At the DD-r2SCAN level, the Sr-vacancy pair (Sr_{Hf}–Vac_{O}) in monoclinic HfO2 (at the O site with 3 Hf neighbors (average distance 2.08 Å), spin moment 0 μB in the +2 charge state and 1 μB in the +1 charge state, with the +2 charge state in a metastable structure) (remark: may be a broken-symmetry spin state; one charge is never the lowest (negative U)) shows a mass-weighted displacement ΔQ between the charge states (+2/+1) of 5.68 amu^½ Å and a largest displacement of an atom between the charge states (+2/+1) of 0.18 Å.

According to hybrid DFT (HSE06), Mg on B's site in BN [F-43m] (net spin 2 μB at charge +1 and 1 μB at charge 0) has a mass-weighted displacement ΔQ between the charge states (+1/0) of 0.42 amu^½ Å and a largest displacement of an atom between the charge states (+1/0) of 0.04 Å.

At the hybrid DFT (HSE06) level, interstitial O near the interface of amorphous SiO2 on amorphous InGaZnO4 (5.7 Å into the amorphous InGaZnO4 from interface 1, bonded to 1 In + 1 O + 1 Zn at charge +2, bonded to 2 Ga + 1 In + 1 Zn at charge -2) (remark: one site in one model; the defect moves or rebonds away from this site; not converged with the cell's size; an unsure charge correction; its depth differs with its charge; this method missed its lab check; includes rebonding) shows a mass-weighted displacement ΔQ between the charge states (+2/0) of 23.4 amu^½ Å.

According to hybrid DFT (HSE06), the C-Hf pair (C_{Si}–Hf_{Si}) in β-Si3N4 (spin-polarized, total moment 1 μB at charge state +1 and 0 μB at charge state 0, not the lowest-energy structure but a metastable one at charge state 0) has a mass-weighted displacement ΔQ between the charge states (+1/0) of 2.06 amu^½ Å and a largest displacement of an atom between the charge states (+1/0) of 0.23 Å.

According to DD-r2SCAN, the Fe interstitial (Fe_{i}) in α-Al2O3 (spin-polarized, total moment 0 μB at charge state +2 and 1 μB at charge state +1, not the lowest-energy structure but a metastable one at charge state +1) (remark: the spin is unsure; a lower electronic state was found) has a mass-weighted displacement ΔQ between the charge states (+2/+1) of 1.36 amu^½ Å and a largest displacement of an atom between the charge states (+2/+1) of 0.15 Å.

At the DFT (r2SCAN) level, the S-vacancy pair (S_{C}–Vac_{Si}) in 4H-SiC [P6_3mc, No. 186] (C_h–Si_k site pair, total magnetization 2 μ_B (q = 0) and 1 μ_B (q = -1)) (remark: the spin is unsure) shows a mass-weighted displacement ΔQ between the charge states (0/-1) of 0.74 amu^½ Å and a largest displacement of an atom between the charge states (0/-1) of 0.05 Å.

According to hybrid DFT (HSE06), O-site C (C_{O}) in bixbyite In2O3 [Ia-3, No. 206] (overall spin moment 0 μB when the defect charge is +6, 1 μB when it is +5) (remark: it has rearranged away from the named sites; one charge is never the lowest (negative U); an unsure charge correction) has a mass-weighted displacement ΔQ between the charge states (+6/+5) of 2.59 amu^½ Å and a largest displacement of an atom between the charge states (+6/+5) of 0.13 Å.

At the DD-r2SCAN level, O-site N (N_{O}) in A-La2O3 (spin-polarized, total moment 0 μB at charge state +1 and 1 μB at charge state 0, not the lowest-energy structure but a metastable one at charge state 0) (remark: one charge is never the lowest (negative U)) shows a mass-weighted displacement ΔQ between the charge states (+1/0) of 4.36 amu^½ Å and a largest displacement of an atom between the charge states (+1/0) of 0.40 Å.